Q: What does r²SCAN+rVV10 give for polar orthorhombic (Pca21) ZrO2 with Y on 6.25% of the cation sites and Ta on 6.25% of the cation sites ((001) film at +2% biaxial strain, one quasi-random Zr28Y2Ta2O64 cell)?
A: The average dynamical charge of Y, Born (transverse) is 4.02 e, the average dynamical charge of Zr, Born (transverse) is 5.37 e, the average dynamical charge of Ta, Born (transverse) is 6.26 e and the average dynamical charge of O, Born (transverse) is -2.67 e.